DFT results

NaCl-type indium monotelluride, [110] axis strained uniaxially by -1%
functional: LDA
N(E) within ~0.2 eV of EF: 0.433 states/eV per atom
Fermi-surface average of vF: 10.69 10⁵ m/s
E_strain: 0.467 meV per atom
uniaxial stress σ (positive in tension): -0.518 GPa